Simulation summary

formula & space group & case & functional & result \\
\hline
FeSi & Pm-3m & +1% biaxial strain in the (001) plane & DFT (PBEsol) & near-Fermi-level density of states (DOS, window half-width ≈ 0.2 eV) 0.365 states/eV per atom; strain energy E$_{s}$ 3.399 meV/atom; mean in-plane stress σ$_{∥}$ (positive = tensile) 5.245 GPa \\
hexagonal niobium carbide & P$\bar{6}$2m, no. 189 & - & HSE06 hybrid DFT & near-Fermi-level density of states (DOS, window half-width ≈ 0.4 eV) 0.388 states/eV per atom; highest Γ-point phonon frequency of the simulation cell 810.4 cm⁻¹ \\
Sc3AlO & Cmmm & - & WC & near-Fermi-level density of states (DOS, window half-width ≈ 0.2 eV) 0.544 states/eV per atom \\
Co4Rh & I4/m & - & SevenNet-l3i5 (machine-learned potential) & elastic modulus C$_{44}$ 150.9 GPa; isotropic Poisson ratio (VRH) 0.334; polycrystalline longitudinal sound velocity 5.646 km s⁻¹; polycrystalline shear wave velocity 2.820 km s⁻¹; θ$_{D}$ from elastic constants 417.9 K \\
rhombohedral Pd1 Pt1 & R$\bar{3}$m, no. 166 & - & HSE06 hybrid DFT & formation energy per atom -0.02 eV atom⁻¹ \\
MgCu2Zn3 & Cmmm & - & DFT (PBEsol) & V/N 14.6 Å³ per atom \\
orthorhombic C3 N1 Nb2 Ti2 & Cmmm, no. 65 & - & r2SCAN meta-GGA & formation energy per atom -1.07 eV atom⁻¹ \\
tetragonal silver aluminum sulfide & P$\bar{4}$m2, no. 115 & - & DFT (PBEsol) & ε$_{s}$ 8.3 \\